Calculated properties

theta-Al2O3 [C2/m], (001) surface, 10.9 Å film / PBEsol+D3(BJ) / E<sub>vac</sub> − E<sub>VBM</sub>: 6.60 eV
HfTa3Sb4 [R3] / r2SCAN / mean atomic volume: 20.3 Å³ per atom
La2Y3 [R-3m], (11-20) surface, 3.6 Å film / PBEsol / calculated E<sub>gap</sub>: 0.00 eV
CoPSe [Pbca], (001) surface, 16.6 Å film / HSE12 / CBM depth below vacuum: 4.04 eV
baddeleyite-type titanium dioxide [P2<sub>1</sub>/c] / GW (G0W0 from PBE) / calculated maximum gap around the Fermi energy: 3.674 eV / calculated E<sub>gap</sub> (HOMO-LUMO): 3.674 eV; vs lab value: TiO2 (tetragonal): band gap = 3.05 eV
CaMgS<sub>2</sub> [Cmcm] / PBEsol+D3(BJ) (remark: doubtful: it includes the strain energy of another functional's geometry) / formation energy: -1.88 eV atom⁻¹
W<sub>5</sub>Ir<sub>4</sub>Ni [P4/mmm] / r2SCAN / formation energy: -0.20 eV atom⁻¹
In<sub>2</sub>AlNAs<sub>2</sub> [I-4m2], (100) facet, 4.0 Å film / r2SCAN / CBM depth below vacuum: 4.18 eV
cubic Mo<sub>4</sub>GaSe<sub>8</sub> / PBEsol / electronic density of states near the Fermi level (within about 0.4 eV): 0.551 states/eV per atom / spin polarization near E<sub>F</sub>: -8.19 % / largest local spin magnetic moment μ<sub>spin</sub>: 0.151 μ_B
tetragonal SrNbO<sub>3</sub> / LAK / electronic density of states near the Fermi level (within about 0.4 eV): 0.283 states/eV per atom
PdAu5In2 [Pbam], Zn substituting for In, 12.5% Zn / r2SCAN / unit cell dimension a: 5.859 angstrom / b lattice parameter: 11.62 angstrom / c: 4.170 angstrom / mean dopant–neighbour distance over the 12 closest atoms: 2.882 angstrom / lattice volume change on a per-atom basis: -1.240 %
Hf<sub>4</sub>Zn<sub>2</sub>In<sub>5</sub> [P2/m] / r2SCAN / mean atomic volume: 20.4 Å³ per atom
ZrP2O6F2, sheet / HSE06 / CBM depth below vacuum: 3.06 eV
TaIrAl2 [P4/mmm], Zn substituting for Al, 1 in 16 / r2SCAN / electronic density of states near the Fermi level (within about 0.4 eV): 0.232 states/eV per atom
Ti2GaC [R3m], (11-20) surface, 4.6 Å film / r2SCAN+SOC / work function: 3.52 eV
TiPSe [Immm] / LDA / electronic density of states near the Fermi level (within about 0.2 eV): 0.171 states/eV per atom
CsCNSe [Pnma], (100) facet, 8.1 Å film / PBEsol / γ<sub>surf</sub>: 0.12 J/m^2
Fe<sub>3</sub>CoNi<sub>12</sub> [P4/mmm], Cu dopant on a Ni site (Cu<sub>Ni</sub>) (site 1 of 5), 4.17% Cu / LDA / electronic density of states near the Fermi level (within about 0.4 eV): 1.151 states/eV per atom / spin polarization near E<sub>F</sub>: -62.74 % / total magnetic moment per cell: 33.82 μ_B / largest local spin magnetic moment μ<sub>spin</sub>: 2.757 μ_B
LiAlP<sub>2</sub>S<sub>6</sub> [C2/c], sheet, 1 layer / HSE06+D3 / calculated E<sub>gap</sub>: 3.99 eV
Ti<sub>4</sub>Zn [I4/mmm], neutral Ti-site vacancy (V<sub>Ti</sub>) (next to 8 Ti and 4 Zn), 25-atom cell / PBEsol / electronic density of states near the Fermi level (within about 0.4 eV): 1.205 states/eV per atom
PuBi [Fm-3m], (110) surface, 6.7 Å film / PBEsol+SOC (remark: not the ground state) / work function: 3.46 eV
KRbSnI<sub>6</sub> [Pc] / PBEsol+D3(BJ) (remark: doubtful: it includes the strain energy of another functional's geometry) / formation energy: -1.26 eV atom⁻¹
Ga<sub>3</sub>Al<sub>3</sub>Sb<sub>2</sub>PAs<sub>3</sub> [Cm] / PET-OMat-S (machine-learned potential) / mean atomic volume: 25.1 Å³ per atom
Pt<sub>8</sub>Ag [P-31m], (0001) facet, 6.8 Å film / MS1 / electronic density of states near the Fermi level (within about 0.2 eV): 2.139 states/eV per atom